Computed values

| Crystal | Symmetry | Theory | Remark | Result |
|---|---|---|---|---|
| KC4N3 | P-1, no. 2 | r2SCAN | - | density of states effective mass for electrons 13 m_0; conduction band effective density of states N_c at 300 K 1.2e+21 cm^-3; energy distance from the lowest conduction band to the next 0.00 eV; hole effective mass m_p* 16 m_0; valence-band density-of-states effective mass 14 m_0; VB effective density of states at 300 K 1.4e+21 cm^-3 |
| La2InSi | Amm2, no. 38 | r2SCAN | - | elastic modulus c44 31.7 GPa; elastic modulus c55 37.0 GPa; elastic modulus c66 47.9 GPa |
| Ba3Au2Zn2 | Immm, no. 71 | r2SCAN | metallic, and in good metals electrons carry most of the heat | B/G ratio 3.44; longitudinal sound velocity 2.44 km s⁻¹; transverse speed of sound 1.12 km s⁻¹; average elastic wave velocity v_m 1.26 km s⁻¹; Debye temperature (Θ_D) 118 K; minimal lattice thermal conductivity (k_min) 0.26 W/m·K |
| Mg14AgIn | P4/mmm | r2SCAN | - | product of resistivity and electron mean free path along the least favourable axis 11.9 ×10⁻¹⁶ Ω m² |
| Mg3NbPd4 | P4/mmm, no. 123 | r2SCAN | - | plasma energy ħω_p 5.25 eV; root mean square (RMS) electron velocity on the Fermi surface 6.43 ×10⁵ m/s; ρλ 12.4 ×10⁻¹⁶ Ω m²; minimum plasma energy ħω_p 4.99 eV; maximum plasma frequency 5.73 eV; product of resistivity and electron mean free path along the most favourable axis 11.1 ×10⁻¹⁶ Ω m² |
| ZrPdZn2 | Pmmn, no. 59 | r2SCAN | - | Bader volume averaged over Zr sites 14.2 Å^3; Bader volume averaged over Pd sites 19.7 Å^3; Bader volume averaged over Zn sites 14.9 Å^3 |
| FrHgCmSe3 | Cmcm, no. 63 | r2SCAN+rVV10 | - | net magnetisation 0.00 μB per formula unit |
| YCuS2 | P212121, no. 19 | r2SCAN | - | hole eff. mass (b direction) 0.95 m_0; effective hole mass parallel to a 1.3 m_0; m_h* along c 3.9 m_0 |